Within r2SCAN+rVV10//rev-vdW-DF2, the elementary step CH$_{3}$CH$_{2}$CH$_{3}$* + * → CH$_{3}$CH$_{2}$CH$_{2}$* + H* on Ru(10$\bar{1}$5) (remark: not checked against measurements) is found to have a reaction energy (each species adsorbed separately) of -0.38 eV. The reaction Si-C + HBr → Si-Br + H-C of one molecule with one Si-C bond in a-SiCN:H with 39 at.% H (modeled as Si$_{36}$N$_{22}$C$_{28}$H$_{54}$) (at one 1.89 Å bond picked for a low transition state, with the attacked Si bonded to 1 H, 2 N and 1 C, and the leaving C to 1 H and 3 Si at angles of 99°, 112° and 124° to the bond) was studied in rev-vdW-DF2 on r2SCAN+rVV10 geometries (remark: the same calculation in r2SCAN+rVV10 missed its lab check on reaction energies; the glass is a bond-switching model), where its reaction energy (from the free gas and the empty glass, negative if favourable) equals -0.65 eV. Within rev-vdW-DF2, COH* -> CO* + H* on IrSi(011) with Si termination, in the b < a < c setting (remark: not checked against measurements) is found to have a reaction energy (each species adsorbed separately) of -1.03 eV. Within RPBE//rev-vdW-DF2, H loss from CH$_{3}$OH* to give CH$_{3}$O* and H* on the N-terminated (10$\bar{1}$1) facet of epsilon-TaN (remark: not checked against measurements) is found to have a reaction energy (each species adsorbed separately) of -1.53 eV.